Formula & Symmetry & System & Method & Remark & Result \\
\hline
Pd & Fm-3m & interstitial N, most stable site without zero-point energy, N next to 4 Pd & DFT (r2SCAN) & run without spin, though r2SCAN would give the crystal moments & lowest of the three local vibrational mode energies of N (host atoms fixed) 78 meV; energy quantum of the second-highest of the three localised nitrogen vibrations with the host held fixed 78 meV; highest vibrational mode energy ħω of N (host atoms fixed) 78 meV \\
tetragonal Ru₂Al₃ & I4/mmm & Nᵢ migration, at the highest saddle for diffusion within the (001) plane, N next to 3 Al and 1 Ru & DFT (r2SCAN) & - & ħω of N (softer of two modes perpendicular to the path, fixed host) 66 meV; upper local-mode energy ħω_⊥ of nitrogen transverse to the path (frozen host) 93 meV \\